Computed values

NaAl3Si2F18 (P-3m1) was studied in r2SCAN, where its calculated density equals 2.41 g/cm3, its decomposition energy (negative if stable) equals 55 meV atom⁻¹ and its cohesive energy per atom equals 5.11 eV/atom.